First-principles data

Formula, Symmetry, Case, Theory, Remark, Result, expt.
monoclinic PdLi2O3(001) surface, C2/m, -, r²SCAN, -, specific surface energy 1.04 J/m^2, -
Pt7Cd, Fm-3m, (111) surface, r²SCAN, -, specific surface energy 1.50 J/m^2, -
monoclinic CdLiKO2, C2/m, -, HSE06, -, calculated energy band gap 2.80 eV, -
monoclinic Ga2Ag2TeSe3, C2, neutral Ga monovacancy (V_Ga), r2SCAN+rVV10, -, net moment change per monovacancy (ΔM_vac) 0.00 Bohr magnetons, -
Fe3Ga3Si2, P-1, -, r²SCAN, -, B0 132 GPa, -
monoclinic IrBiO4, P2_1/c, -, r2SCANh, -, ΔEf -0.95 eV per atom, -
tetragonal CdCuAgSiTe4, I-4, elements: metals, r²SCAN, -, minimum site-exchange energy of two unlike atoms 0.21 eV, -
NiNb3S6, P6322, -, r²SCAN, -, B0 88 GPa, -
orthorhombic barium metavanadate(001) surface, C222, -, the study of adsorption in HSE06+D4 (starting from r2SCAN's structures), -, HSE06-D4 adsorption energy of OH 2.15 eV, -
monoclinic tricalcium dinitride, C2/m, -, HSE06, -, calculated energy band gap 2.42 eV, "Ca3N2 (α, anti-bixbyite, Ia-3): band gap = 1.55 eV"
rocksalt magnesium monosulfide, Fm-3m, -, GW (G₀W₀@r2SCAN), -, calculated energy band gap 4.86 eV, -
trigonal In2Sc4O9, P-3c1, Mg in an interstitial position (Mg_i), r²SCAN, with one In atom pushed out of its site, insertion voltage V_ins (one Mg atom added) -0.89 V; ΔV_rel(Mg_i) 18.6 Å^3, -